First-principles data

At the GGA-PBEsol level, trigonal Ru₅Pd₂Si₂Ge₂ [P3m1] shows a volume per atom of 14.2 Å³/atom.